Computed values

According to transition-state theory on HSE06-D3(BJ)//r2SCAN+rVV10, the reaction Mo(CO)6 → Mo(CO)5* + CO at a full inhibitor layer of trichloro(propyl)silane (bound by Si(nPr)Cl3 + H* → SiC3H7Cl2* + HCl; 2.6 per nm²), less one molecule per cell, on amorphous Si3N4 with 4.3 NH2 and 4.3 NH per nm² (1.16 nm² cell, gas at 10 Pa) (remark: not checked against measurements; its edge-sharing tetrahedra may be unusually reactive; one patch of a glass that a learned potential made; the slab has a lower form; with estimated vibrations) has a log₁₀ of the net reaction rate per surface site (s⁻¹) at 150 °C, side reactions ignored of -17.0, a log₁₀ of the net reaction rate per surface site (s⁻¹) at 250 °C, side reactions ignored of -13.8 and a log₁₀ of the net reaction rate per surface site (s⁻¹) at 350 °C, side reactions ignored of -11.6.

At the rev-vdW-DF2 level, NO/Ru(10$\bar{1}$5) (1.35 nm² cell) shows a work function Φ at 17.7 nm⁻² of 5.96 eV and an average QTAIM (Bader) charge per adsorbate at 17.7 nm⁻² of -0.39 e.

According to PBE0-D3(BJ)//ωB97X-D3(BJ), gaseous HfCl4(NHMe2) (name: tetrachloro(dimethylamine)hafnium) (remark: not checked against measurements) has an IP_vert of 10.41 eV, an IE_ad (cation made up of loosely associated fragments) of 8.73 eV, an EA (vertical) of 0.33 eV, an electron affinity (adiabatic) of 0.70 eV and a vertical detachment energy (VDE) of the anion of 1.51 eV.

At the hybrid DFT (HSE06) level, an O vacancy with added S near the interface of amorphous SiO2 on amorphous InGaZnO4 (model 2) (0.4 Å into the amorphous SiO2 from interface 1) (remark: one site in one model; this method missed its lab check) shows a Fermi contact coupling of 33S at the atom carrying the most spin, charge state +3 of 16.8 MHz.

At the optB88-vdW//rev-vdW-DF2 level, adsorbed CHCHCCHCH on the Si termination of C49-TiSi$_{2}$(021) (indexed with a < c < b) (remark: the same calculation in rev-vdW-DF2 missed its lab check) shows a formation energy relative to CH$_{4}$(g) and H$_{2}$(g) of 4.60 eV.

According to HSE06 + transition-state theory with a kT/h prefactor, an O vacancy near the interface of monoclinic HfO$_{2}$(001) on amorphous SiO$_{2}$ (5.9 Å into the monoclinic HfO2 from interface 1, total charge +1, reaction: H in the O vacancy → the vacancy + H on a nearby anion) (remark: one path at one site in one model; not checked against measurements) has a lg(k$_{f}$/s⁻¹), ZPE-corrected, at 125 °C of -24.1 and a lg(k$_{f}$/s⁻¹), ZPE-corrected, at 400 °C of -8.7.

At the DFT (r2SCAN) level, YPd$_{2}$Al (P6$_{3}$/mmc) (r2SCAN structure) shows a ρλ along the a axis at constant λ of 10.5 ×10⁻¹⁶ Ω m², a c-axis ρ₀λ figure of merit in the constant-mean-free-path approximation of 14.9 ×10⁻¹⁶ Ω m² and a product of bulk resistivity and electron mean free path ρ$_{0λ}$ (constant λ, conductivity averaged over directions) of 11.6 ×10⁻¹⁶ Ω m².

According to PBE0-D3(BJ)//ωB97X-D3(BJ), the gas-phase dissociative electron attachment e⁻ + ZrF3(OH) → ZrF2(OH) + F⁻ (remark: not checked against measurements) has a thermochemical threshold at 0 K of 3.35 eV.

According to DFT (r2SCAN), W on Ga's site in beta-Ga2O3 (C2/m) (in its lowest form at each charge) (remark: the supercell may bias an open shell's anisotropy; not checked against measurements) has a lowest principal value of the defect elastic dipole, q = +1, Fermi energy at the valence-band maximum (expansion positive) of 4.5 eV, an elastic dipole P$_{mid}$ (intermediate eigenvalue, positive for outward expansion of the crystal), charge +1, E$_{F}$ = VBM of 5.7 eV and a largest principal value of the elastic dipole tensor in charge state +1 with the Fermi level at the VBM (positive for lattice expansion) of 9.3 eV.

At the hybrid DFT (HSE06) level, a Si atom (bonded to 1 H at 1.50 Å and 4 O at 1.65 to 1.78 Å; bonded to the added H; 5.1 Å into the amorphous SiO2 from the interface) at interstitial H (charge -1; 6.0 Å into the amorphous SiO2 from the interface) in a stack of SiO$_{2}$/Si(111) interface (remark: one small model of the interface) shows an IAO partial charge on Si in the ground state of 1.55 e.

At the r2SCAN+rVV10 level, tricarbonyl(trimethylenemethane)ruthenium adsorbed on a full inhibitor layer of acetylacetone (enol) (bound by Hacac → C5H7O2* + ½ H2; 2.7 per nm²) on bare (111) face of copper (1.48 nm² cell) (remark: it binds more strongly between the inhibitors) shows a shortest distance from the molecule's O to an inhibitor's H of 2.49 Å, a height of the precursor Ru atom above the topmost heavy atom of the undisturbed layer of 3.5 Å and a net QTAIM (Bader) charge of the adsorbed species of -0.02 e.

According to DFT (r2SCAN), I trapped at a vacancy in W (Im-3m) (I next to 14 W, including the vacancy's formation, I taken from HI with release of H2) (remark: not checked against measurements) has an E$_{sol}$ (no ZPE) of 5.34 eV and a ZPE-corrected solution energy of 5.36 eV.

At the DFT (r2SCAN) level, interstitial Ni in Si2ON2 (Cmc21) (remark: a lower state may be missing) shows an on-site magnetic moment of Ni in the +1 charge state, integrated over the PAW sphere of 0.94 Bohr magnetons and an on-site magnetic moment of Ni in the -1 charge state, integrated over the PAW sphere of 0.54 Bohr magnetons.

At the DFT (r2SCAN) level, an O atom (bonded to 1 Ga and 3 Zn at 1.86 to 2.16 Å) in amorphous Ga-Zn oxide (Ga:Zn = 1:2) (defect-free, quenched sample 2) (remark: such values missed their lab check; a learned potential made the glass) shows a ¹⁷O QCC (C_Q) of 1.99 MHz and an electric field gradient asymmetry parameter of 0.52.

At the harmonic transition-state theory on r2SCAN+rVV10//rev-vdW-DF2 level, the reaction Al(C2H5)2F* → Al(C2H5)F* + C2H5* on Al-terminated γ-TiAl(110) (remark: the same calculation in rev-vdW-DF2 missed its lab check on barriers; the slab's lower magnetic state isn't used) shows a log10 k$_{f}$(200 °C) in s⁻¹ of 11.8, a log10 k$_{f}$(300 °C) in s⁻¹ of 12.0, a log10 k$_{f}$(400 °C) in s⁻¹ of 12.1, a log10 of the backward rate constant in site⁻¹ s⁻¹ at 300 °C and unit coverages of 11.8 and a log10 of the reaction probability per incident gas molecule at 300 °C of 0.0.

According to RPBE//rev-vdW-DF2, Al(CH3)I2 adsorbed on Al-terminated Al3Ta(110) (remark: the same calculation in rev-vdW-DF2 missed its lab check) has a chemisorption or physisorption energy (negative if bound) of -1.20 eV and a formation energy w.r.t. Al(s) + CH$_{4}$(g) + HI(g) + H$_{2}$(g) of -2.43 eV.

At the RPBE//rev-vdW-DF2 level, the reaction Ni(acac)2* → Ni(CH3C(O)CC(CH3)O)(acac)* + H* on Al/Ni-terminated NiAl(110) precovered with 12.2 Al per nm² (1.64 nm² cell, acac: acetylacetonate) (remark: an adsorbed state may be short-lived) shows an energy barrier for the surface reaction from the adsorbed initial state of 1.44 eV.

At the r2SCAN (VASP) level, bismuth substituting for silicon at a (0001) quadruple Shockley-type stacking fault, (4,4) in Zhdanov notation, in SiC (P6$_{3}$mc) (4H polytype, Zhdanov numbers counted towards the Si face, charge +1) (remark: not checked against measurements; uncertain by about 0.01 eV from the potential step across the fault) shows a segregation energy (on the site nearest the fault plane, negative if bound, from the bulk's hexagonal site, from the side of the polar fault on which the guest's energy is lower) of 0.126 eV.

According to RPBE, a Rh monomer on Ta(110) (remark: the same calculation in r2SCAN+rVV10 missed its lab check on metal adatoms) has an adatom binding energy relative to the free atom (negative = bound) of -6.173 eV.

According to rev-vdW-DF2, the band of the bend of GeH bonded to three Ge (2 modes per cell) at the reacting site after the step O-H* + MoO2Cl2 → O-MoO2Cl* + HCl on Ge(100)-(2×1), with one OH and one H on each dimer, and every OH on the same side of the row (1.3 nm² cell) (remark: not checked against measurements; the product may have lower forms) has an out-of-plane IR intensity per cell of 0.2 km/mol.

At the binary-encounter-Bethe (BEB) theory on Hartree-Fock orbitals with an ωB97M-V threshold level, gaseous TaCl3Br2 (name: dibromotrichlorotantalum) (remark: not checked against measurements; Hartree-Fock's electronic state may differ from DFT's) shows a total EI cross section (12 eV) of 0.201 Å², a total EI cross section (15 eV) of 2.20 Å², a total EI cross section (20 eV) of 7.38 Å², a total EI cross section (30 eV) of 13.9 Å², a total EI cross section (50 eV) of 18.9 Å² and a total EI cross section (70 eV) of 19.7 Å².

At the r2SCAN with semicore states level, a Zn atom (bonded to 5 O at 1.98 to 2.43 Å) in amorphous 5:1:6 indium-gallium-zinc oxide (defect-free, quenched sample 4) (remark: such values missed their lab check; a learned potential made the glass) shows a ⁶⁷Zn quadrupolar coupling constant C_Q of 26.2 MHz.

At the rev-vdW-DF2 level, an adlayer of tmeda on Si-terminated NiSi2(111) (1.15 nm² cell, tmeda: tetramethylethylenediamine) (remark: not checked against measurements; lies above a mixture of thinner and denser layers in rev-vdW-DF2) shows an average E$_{ads}$ at 1.7 adsorbates/nm², negative for exothermic adsorption of -1.27 eV.

According to DFT (LDA), antipolar orthorhombic Pbca ZrO$_{2}$ with a germanium cation fraction of 6.25% (clamped to the polar phase's (111) plane at -2% biaxial strain, in its own lowest orientation, one quasi-random Zr30Ge2O64 cell) (remark: not checked against measurements) has a relative energy (polar Pca2_1 film = 0) of -13.6 meV per formula unit.

According to r2SCAN on HSE06 geometries, F incorporated on the As sublattice in GaAs (charge +1, spin 1/2, about Cs symmetry, nucleus: Ga with 3 As at 2.45 to 2.48 Å, with the most spin) (remark: this charge is never the stable one; the isotropic part lacks core polarization; in a test radical the isotropic part was over 25% off the all-electron value) has an isotropic hyperfine parameter a(⁶⁹Ga) of 1438 MHz and an anisotropic part (A∥ − a$_{iso}$)/2 of the ⁶⁹Ga hyperfine interaction of 80.2 MHz.

At the r2SCAN+rVV10 level, Ba-doped SrTiO$_{3}$ perovskite (3 Ba replacing Sr per 4 f.u.) (lowest arrangement found, (001) film clamped to the lattice of LaNiO3, space group P4mm) (remark: not checked against measurements; for one orientation of the dopants) shows a fraction of O character at the top of the valence band of 0.99 and a fraction of Ti character at the bottom of the conduction band of 0.96.

According to PBE0-D3(BJ)//ωB97X-D3(BJ), Ru⁺ production in the gas phase through e⁻ + RuBr → Ru⁺ + Br + 2e⁻ (remark: not checked against measurements; includes a large, rough spin-orbit shift; an atom's spin-orbit lowering may be too small) has a thermochemical threshold at 0 K of 10.56 eV.

According to LAK on r2SCAN geometries, an In atom (neighbours O at 2.04, 2.09, 2.09 and 2.60 Å; nearest metal Ga at 3.20 Å; 1.72 Å from the defect) at an O vacancy (charge +1; the missing O was bonded to 2 In and 1 Ga; nearest metals In at 1.7 Å, Ga at 1.9 Å, In at 2.3 Å, Ga at 3.7 Å and Ga at 3.7 Å) in amorphous InGaZnO4 (remark: not checked against measurements; a learned potential made the glass; the isotropic part lacks core polarization; this form is never the stable one in HSE06) has an isotropic ¹¹⁵In HFCC of 941 MHz, a ¹¹⁵In hyperfine coupling tensor principal component (smallest in magnitude) of 873 MHz, a second-strongest principal hyperfine coupling to the indium-115 nucleus of 877 MHz and a principal value of A(¹¹⁵In) with the largest magnitude of 1073 MHz.

According to r2SCAN on r2SCAN+rVV10 geometries, an Al atom (in CH3Al; bonded to C, and to 3 O of the surface) of the adsorbed product of the step O-H* + O-AlMe2* → (O)2AlMe* + CH4 (earlier: AlMe3 monomer binds at O-H and loses Me as CH4) on hydroxylated α-Al$_{2}$O$_{3}$(0001) (15.3 bridging OH/nm²) (coverage 0.73 per nm²) (remark: the product may have lower forms) has a Bader charge on Al in the ground state of 2.41 e, an atoms-in-molecules (AIM) charge on Al with the core vacancy present and its charge counted of 2.74 e and a number of electrons gained by the adsorbate on core-hole formation from Bader analysis, which overestimates the charge transfer of 0.36.

According to HSE06 on r2SCAN geometries, a Zn atom (bonded to 4 O; to 3 O without the defect; 3.58 Å from the defect) at interstitial H (charge -1; as H on metal; nearest metals In at 1.8 Å, In at 1.9 Å, Zn at 3.1 Å, In at 3.3 Å and Ga at 3.3 Å) in amorphous 4:1:1 indium-gallium-zinc oxide (remark: such values missed their lab check; a learned potential made the glass; usually not the lowest form at this charge) has a ⁶⁷Zn quadrupolar coupling constant C_Q of -18.4 MHz.

At the r2SCAN ΔSCF on HSE06 geometries level, an As atom (bonded to 2 Al at 2.47 to 2.51 Å, 1 In at 2.66 Å and 1 Ga at 2.70 Å; 0.6 Å into the In0.5Ga0.5As from the interface) in a stack of Al$_{2}$O$_{3}$ film on the As-terminated In$_{0.5}$Ga$_{0.5}$As(001) substrate (remark: atoms' shifts narrowly missed their lab check; one small model of the interface; the alloy is an ordered stand-in) shows a core-level shift (CLS) of As 3d from its mean binding energy at interior sites of the In$_{0.5}$Ga$_{0.5}$As of 0.53 eV.

At the harmonic transition-state theory on RPBE//rev-vdW-DF2 level, the reaction RhCp(CO)2* + O* → RhCp(CO)* + CO2* on Rh(211) (remark: the saddle is only one stage's, and another may be higher; the barrier may be far too high, as the path may not begin at the reactant's lowest pose; DFT didn't follow the whole path) shows a log10 of the backward rate constant in site⁻¹ s⁻¹ at 300 °C and unit coverages of 2.5.